DFT results

According to r²SCAN, substitutional Nb on the Si site at a perfect screw dislocation in Si (silicon) in Fd-3m (Burgers vector 1/2⟨110⟩, line along ⟨110⟩, core structure: glide set, reconstructed with a double period, one defect per 15.4 Å of line) has a distance from Nb to its nearest atom (at the core, charge 0) of 2.45 Å, a Löwdin charge of Nb (at the core, charge 0) of 0.42 e, a Hirshfeld moment of Nb (at the core, charge 0) of 0.63 μB, a distance of its best site from the core's centre (charge 0) of 1.1 Å and an excess Voronoi volume of its best site in the clean core (charge 0) of 4.5 %.